DFT results

[HSE] SiO2 on the (001) surface of relaxed Si0.25Ge0.75, Ge atom (bonded to 2 Si at 2.38 to 2.43 Å and 1 Ge at 2.45 Å; 0.0 Å from the defect's centre; 1.4 Å into the Si0.25Ge0.75 from the interface) at a Ge dangling bond (backed by two Si and one Ge) (charge 0; spin moment 1 μB; 1.4 Å into the Si0.25Ge0.75 from the interface) in a stack (remark: one small model of the interface; the alloy is an ordered stand-in): q_IAO(Ge) in the ground state = -0.05 e
[HSE] Si0.75Ge0.25(001)/SiO2 heterostructure with the Si0.75Ge0.25 epitaxially strained to Si, Ge atom (bonded to 3 Si at 2.36 to 2.37 Å and 1 Ge at 2.43 Å; 4.5 Å from the defect's centre; 7.7 Å into the Si0.75Ge0.25 from the other interface) at interstitial H (charge -1; 8.9 Å into the Si0.75Ge0.25 from the interface) in a stack (remark: one small model of the interface; the alloy is an ordered stand-in): q_IAO(Ge) in the ground state = -0.08 e